Computed values

When one impact of a neutral 25 eV Ar atom on pristine amorphous Al<sub>2</sub>O<sub>3</sub> surface (incident along the normal, aimed at a point 0.1 Å from the highest Al atom, on a line that passes 0.10 Å from Al 0.5 Å below the top and 1.69 Å from O at the top, slab at 0 K, depths below the host's highest atom, negative above it) is calculated with r2SCAN molecular dynamics (remark: one trajectory, not a mean; a learned potential made the glass), the distance from the projectile to its nearest atom (at 56 fs) is 2.89 Å, the distance from the projectile to its nearest atom (at 81.4 fs) is 3.29 Å, the distance from the projectile to its nearest atom (at 106.4 fs) is 3.41 Å and the distance from the projectile to its nearest atom (at 131.2 fs) is 3.82 Å.
When one impact of a neutral 25 eV Ar atom on fluorinated monoclinic HfO2(-111), with 18.3 F per nm², after adding 6.1 HF per nm² (incident along the normal, on a line that passes 1.12 Å from H 2.2 Å below the top and 0.58 Å from O 2.9 Å below the top, slab at 0 K, depths below the host's highest atom, negative above it) is calculated with r2SCAN molecular dynamics (remark: one trajectory, not a mean), the distance from the projectile to its nearest atom (at 307.7 fs) is 3.51 Å.
When one impact of a neutral 50 eV Ar atom on Mo(110), with half a layer of O in threefold hollows (2×1) (incident along the normal, aimed at a point 0.1 Å from the highest Mo atom, on a line that passes 1.77 Å from O 1.1 Å above the top and 1.78 Å from O 1.1 Å above the top, slab at 0 K, depths below the host's highest atom, negative above it) is calculated with r2SCAN molecular dynamics (remark: one trajectory, not a mean), the distance from the projectile to its nearest atom (at 27.6 fs) is 1.90 Å, the distance from the projectile to its nearest atom (at 35.9 fs) is 2.62 Å, the distance from the projectile to its nearest atom (at 43.8 fs) is 2.81 Å, the distance from the projectile to its nearest atom (at 51.6 fs) is 2.96 Å, the distance from the projectile to its nearest atom (at 67.3 fs) is 3.18 Å and the distance from the projectile to its nearest atom (at 75.1 fs) is 3.46 Å.
We ran r2SCAN molecular dynamics on one impact of a neutral 25 eV F atom on bare Si(100), with buckled dimers (p(2×2)) (incident along the normal, on a line that passes 1.79 Å from Si at the top and 0.84 Å from Si 1.4 Å below the top, slab at 0 K, depths below the host's highest atom, negative above it) (remark: one trajectory, not a mean) and found that its distance from the projectile to its nearest atom (at 0.6 fs) is 3.33 Å, its distance from the projectile to its nearest atom (at 4.4 fs) is 2.82 Å, its distance from the projectile to its nearest atom (at 8.2 fs) is 2.35 Å, its distance from the projectile to its nearest atom (at 12 fs) is 1.96 Å, its distance from the projectile to its nearest atom (at 15.7 fs) is 1.70 Å and its distance from the projectile to its nearest atom (at 19.5 fs) is 1.40 Å.
We ran r2SCAN molecular dynamics on one impact of a neutral 25 eV Ne atom on rearranged form of amorphous Si3N4 with F and NH (incident along the normal, on a line that passes 1.77 Å from H 0.7 Å above the top and 1.30 Å from N at the top, slab at 0 K, depths below the host's highest atom, negative above it) (remark: one trajectory, not a mean; a learned potential made the glass) and found that its distance from the projectile to its nearest atom (at 26.5 fs) is 1.50 Å, its distance from the projectile to its nearest atom (at 36.4 fs) is 2.09 Å, its distance from the projectile to its nearest atom (at 53.6 fs) is 1.68 Å, its distance from the projectile to its nearest atom (at 70.6 fs) is 1.98 Å, its distance from the projectile to its nearest atom (at 88.8 fs) is 2.10 Å and its distance from the projectile to its nearest atom (at 106.4 fs) is 2.97 Å.